First-principles data

Y2ScInN4 (I4/mmm), +2% biaxial strain in the (110) plane
functional: PBE0
calculated smallest direct gap: 1.651 eV

vanadium rhenium selenide VReSe4, two-dimensional structure
functional: LDA
calculated smallest direct gap: 1.071 eV